| crystal | symmetry | system | functional | remark | result |
|---|---|---|---|---|---|
| ferroelectric Pca2_1 ZrO2(001) film sandwiched between N-terminated TiN(111) electrodes under short-circuit conditions | - | monodomain film of 8 cation layers, rocksalt TiN electrodes strained to the film lattice, sharp interfaces, P relative to cubic fluorite | LDA on r2SCAN+rVV10 geometries | the same calculation in HSE06 missed its lab check; an electrode reconstructed | electron Schottky barrier height with polarization pointing away from the interface 2.04 eV; n-type Schottky barrier with polarisation pointing towards the interface 3.57 eV; Φp (P pointing away from the interface) 1.80 eV; hole Schottky barrier height with polarization pointing toward the interface 0.27 eV |
| bare MgO(100) surface | - | surface Mg atom (bonded to 5 O, and to Al of the adsorbate; 0.1 Å below the adsorbate-free surface's top heavy atom; one of 2 alike) beside the adsorbed product of the step AlMe3 → AlMe2* + Me*, coverage = 0.71/nm2 | HSE06 ΔSCF on r2SCAN+rVV10 geometries | its lab check passed, but had no case like this; its calibration, in a metal, may not carry over; the product may have lower forms | EB(Mg 2p3/2) (adsorbate-free surface E_vac = 0, calibrated to one experimental line) 53.62 eV |
| a-InGaZnO (In:Ga:Zn = 1:1:2) | - | Ga atom (bonded to 4 O and 1 H; to 4 O without the defect; 1.72 Å from the defect) at an O vacancy holding one H (charge -1; as H on metal; the missing O was bonded to 1 In, 1 Ga and 2 Zn; nearest metals In at 1.6 Å, Ga at 1.6 Å, Zn at 2.5 Å, Ga at 2.9 Å and Zn at 2.9 Å) | HSE06 on r2SCAN geometries | such values missed their lab check; a learned potential made the glass; metals trap two of the electrons, and in HSE06 such forms are almost never as stable as charge +1; the sign means little, as η is near 1 | ⁷¹Ga QCC (C_Q) 15.6 MHz |
| amorphous In-Ga-Zn oxide (In:Ga:Zn = 1:4:1) | - | Zn atom (bonded to 5 O; 3.55 Å from the defect) at interstitial H (charge +1; as a hydroxyl; nearest metals Ga at 2.3 Å, Zn at 2.4 Å, Zn at 2.4 Å, Ga at 2.7 Å and Ga at 3.0 Å) | r²SCAN | not checked against measurements; a learned potential made the glass; without the cell's charged background, about 0.2 eV higher per unit of positive charge; with the core hole its sign may differ | Zn 1s binding energy shift in the initial-state approximation, relative to the Zn mean in the pristine film 0.30 eV; initial-state chemical shift of the Zn 1s XPS binding energy from the same atom's defect-free value 0.01 eV |
| monoclinic HfO2 | P21/c | defect pair of a tantalum dopant on a hafnium site and a zirconium dopant on a hafnium site, charge 0, spin 1/2, about C1 symmetry, nucleus: Zr with 7 O at 2.04 to 2.28 Å, part of the defect, 3.4 Å from the atom with the most spin | DD-PBE0 on HSE06 geometries | not checked against measurements | ⁹¹Zr nuclear quadrupole coupling constant (NQCC) -20.2 MHz |
| zinc-blende GaAs | F-43m | defect pair of a nitrogen dopant on an arsenic site and a selenium dopant on an arsenic site, Q = 0, S = 1/2, point group ~Cs | PBEsol on HSE06 geometries | this charge is never the stable one; the cell is far too small for this state | integrated spin density summed over all As sites 0.40 electrons; integrated spin density summed over all Ga sites 0.53 electrons; integrated spin density summed over all N sites 0.05 electrons; integrated spin density summed over all Se sites 0.01 electrons |
| polar orthorhombic (Pca21) Hf0.5Zr0.5O2 with N on 3.12% of the anion sites and compensating vacancies on 1.56% of the O sites | - | (111) film at +2% biaxial strain, one quasi-random Hf16Zr16O61N2 cell, uniform polarization reversal with oxygen crossing the cation planes, through Pbcm | GGA-PBEsol | not checked against measurements | ferroelectric switching energy barrier 175.6 meV per formula unit; reaction energy of polarization switching, E_final − E_initial, without dopant rearrangement 11.2 meV per formula unit; Ps along c (ΔP/2) 70.1 μC/cm² |
| reaction Ir(Me-amd)(CO)* → Ir(Me-amd)* + CO* on Si-terminated IrSi(011) (axes b < a < c) precovered with 15.3 Si per nm² | - | 1.57 nm² cell, Me-amd: N,N'-dimethylacetamidinate | harmonic transition-state theory on rev-vdW-DF2 | this method missed its lab check on clean surfaces' barriers; the surface itself rearranges; the layer is metastable | log10 k_fwd (s⁻¹) at 200 °C 4.0; log10 k_fwd (s⁻¹) at 300 °C 5.8; log10 k_fwd (s⁻¹) at 400 °C 7.0 |
| a-InGaO (In:Ga = 3:1) | - | Ga atom (neighbours O at 1.89, 1.89, 1.91 and 1.99 Å; H at 1.86 Å; nearest metal In at 3.10 Å; 1.86 Å from the defect) at an O vacancy holding two H (charge +2; as one H on metal and a hydroxyl; the missing O was bonded to 3 In and 1 Ga; nearest metals Ga at 2.0 Å, In at 2.1 Å, In at 2.2 Å, In at 2.4 Å and In at 3.6 Å) | r²SCAN | not checked against measurements; a learned potential made the glass; without the cell's charged background, about 0.2 eV higher per unit of positive charge; with the core hole its sign may differ | Ga 1s binding energy shift in the initial-state approximation, relative to the Ga mean in the pristine film 0.52 eV; initial-state chemical shift of the Ga 1s XPS binding energy from the same atom's defect-free value 0.35 eV |
| O vacancy with added H and F near the interface of monoclinic HfO2(001) on amorphous SiO2 | - | interface 1, 0.2 Å deep in the monoclinic HfO2 | HSE | one site in one model; the defect moves or rebonds away from this site; includes a wider rearrangement of the stack; not checked against measurements | passivation reaction energy (negative if exothermic) exchanging atoms with H2 molecules and F2 molecules (Fermi level at mid-gap of monoclinic HfO2) -2.96 eV; passivation reaction energy (negative if exothermic) from HF (Fermi level at mid-gap of monoclinic HfO2) -0.05 eV |
| a-InGaZnO (In:Ga:Zn = 2:3:1) | - | O atom (neighbours Ga at 1.91 Å (which has 4 O), In at 2.14 Å (5 O), In at 2.38 Å (6 O), In at 2.39 Å (6 O)), quenched structure 5, no defects, broadening of 1 eV, energy axis shifted so the ZnO peak matches experiment | r2SCAN with half a core hole | such values missed their lab check; a learned potential made the glass | O K-edge absorption onset at a cross section of 0.25 Mb 531.81 eV; center of gravity of the O K-edge absorption from 528 to 548 eV 538.49 eV; O K-edge NEXAFS peak position (1st of 3) 533.7 eV; O K-edge NEXAFS peak energy (2nd peak out of 3) 539.1 eV; energy of the 3rd of 3 peaks in the O K-edge XAS spectrum 541.3 eV |
| bare Co(0001) surface | - | ordered monolayer of the thiol C11H25NS (R-SH → RS* + ½ H2, R = 11-aminoundecyl), coverage 4.76 molecules nm⁻², 1 per surface cell | rev-vdW-DF2 | this kind of calculation missed its lab check | film thickness from the topmost atom of the uncoated substrate to the topmost atom of the monolayer, ignoring hydrogen 14.0 Å |
| tetragonal SrTiO3 | - | gold dopant on a titanium site, charge 0, spin 1/2, about C1 symmetry, nucleus: O with 1 Au at 1.98 Å, 1 Ti at 2.00 Å and 3 Sr at 2.59 to 2.84 Å, 1.98 Å from the atom with the most spin, mean of 2 alike | HSE | this charge is never the stable one; some of the distortion may be the host's own | ¹⁷O A-tensor eigenvalue of smallest magnitude -7.43 MHz; ¹⁷O A-tensor eigenvalue of intermediate magnitude -7.48 MHz; ¹⁷O principal hyperfine coupling constant (largest in magnitude) -22.2 MHz; A_iso^core(¹⁷O) 3.51 MHz |
| zinc-blende Ge0.5Si0.5 | - | chromium dopant on a germanium site, ordered host lattice, charge-neutral defect, N↑ − N↓ = 2 | PBEsol (partly with r2SCAN force constants) + T-matrix | not checked against measurements; leaves out scattering by the defect's spin or reorientation; from a small supercell, whose images affect the defect strongly; the real, disordered material conducts heat much less well | f_res,min from the phonon scattering phase shifts, sharp or broad resonance 2.6 THz |
| substrate-free (10-10) slab of 5 cation planes cut from hexagonal La2O3 (space group P-3m1) | - | 3.9 x 3.9 x 6.1 Å reference cell for hkl, uncovered surfaces | HSE06 on r2SCAN+rVV10 geometries | not checked against measurements; the k-mesh can miss a band edge | depth of the valence band maximum below the higher of the two surface vacuum levels 5.58 eV; ionization potential (IP) at the face with the lower vacuum level 5.55 eV; EEA on the high-vacuum-level side of the film 1.47 eV; electron affinity relative to the lower of the film's two vacuum levels 1.44 eV; computed band-gap energy (counting any surface states) 4.11 eV |
| Cl–H bond scission in HCl* to give Cl* and H* on Si-terminated tetragonal WSi2(112) in the presence of 7.2 preadsorbed N per nm² | - | 1.24 nm² surface supercell | harmonic transition-state theory on rev-vdW-DF2 | this method missed its lab check on clean surfaces' barriers; the surface itself rearranges; an adsorbed state may be short-lived; the saddle has no imaginary mode on a rigid slab | log10 k_fwd (s⁻¹) at 200 °C 11.0; log10 k_fwd (s⁻¹) at 300 °C 11.1; log10 k_fwd (s⁻¹) at 400 °C 11.1 |
| H at the Σ7(321)[-111] symmetric tilt GB in bcc W | - | interstitial, 5.32 solute atoms/nm² | r2SCAN + Landauer transport | this method missed its lab check on pure metals' clean boundaries; may not be converged | RA_doped − RA_clean 0 fΩ m²; RA 1.17 fΩ m²; average probability of electron reflection 49.3 %; G/A (Landauer) 0.4207 ×10¹⁵ S/m² |
| diffusion of the pair of substitutional Mo and a vacancy on Al sites along the (112)[1-10] symmetric tilt grain boundary in θ-CuAl2 | - | - | GGA-PBEsol | not checked against measurements; the defect's lowest form includes an antisite, and might come apart | energy change on moving the defect from bulk CuAl2 to the boundary (negative if energetically favourable) -1.24 eV |
| Ge on Zr's site in amorphous ZrB2 | - | mean over sites | PBEsol on r2SCAN geometries | not checked against measurements; a learned potential made the glass | substitution energy with bulk Ge and bulk Zr as reference states 3.09 eV |
| vacancy-compensated Y-doped Pca2₁ HfO2, Y on 6.25% of cation sites and vacancies on 1.56% of O sites | - | (111) film, equibiaxial strain 0%, one SQS realization (Hf30Y2O63), lowest unconstrained path found for polarization switching in 32 f.u. | r²SCAN | not checked against measurements | ferroelectric switching energy barrier 44.2 meV per formula unit |
| wurtzite GaN with Li on 8.33% of the cation sites and Ti on 16.7% of the cation sites | - | stress-free, one quasi-random Ga36Ti8Li4N48 cell | r2SCAN+rVV10 | not checked against measurements | kt^2 3.3 % |
| elementary step CH3OH* → CH3O* + H* on C6H6-covered Mo(321) with 1.2 preadsorbed C6H6 per nm² | - | 1.67 nm² surface supercell | rev-vdW-DF2 | this method missed its lab check on clean surfaces' barriers | intrinsic activation energy of the surface step, from the adsorbed reactant 0.33 eV; reverse barrier referenced to the products adsorbed separately 2.13 eV |
| beta-Ga2O3 | - | defect pair of a zinc dopant on a gallium site and an oxygen vacancy, charge 0, spin 1/2, on the O site with 3 Ga at a mean 1.91 Å and the Ga site with 6 O at a mean 2.00 Å, about C1 symmetry, nucleus: O with 3 Ga at 1.85 to 1.91 Å, 3.47 Å from the atom with the most spin | PBEsol on HSE06 geometries | this charge is never the stable one | isotropic ¹⁷O hyperfine constant A_iso -19.6 MHz; A_dip(¹⁷O) (A∥ = A_iso + 2A_dip) -1.56 MHz; ¹⁷O NQCC 6.86 MHz; atomic spin population (Voronoi partitioning) 0.016 electrons |
| H adsorbed on the Si-terminated (112) surface of tetragonal MoSi2 with 6.5 preadsorbed I atoms per nm² | - | 1.24 nm² surface supercell | rev-vdW-DF2 | this method missed its lab check on clean surfaces; the surface itself rearranges; the layer rearranges into a lower form than its reference | formation energy E_f with respect to gaseous H2 -0.05 eV; change in E_ads with respect to the pristine surface (positive = less strongly bound) 0.47 eV |